First-principles data

Task: estimate the r2SCAN+rVV10 result for CoCp2 adsorbed on fluorinated rutile TiO2(110), with 5.2 terminal F and 5.2 bridging F per nm² (coverage 0.87 per nm², intact) (remark: a self-trapped state could be lower; the gap nearly closes, so it's sensitive to the cell and method; the surface is metastable, as it has a lower form).
Answer: shortest nonbonded distance from H of the adsorbed species to Ti of the substrate surface 3.29 Å, largest-magnitude change in Co-C bond length on adsorption (signed) -0.097 Å and largest adsorption-induced change in C-C bond length 0.022 Å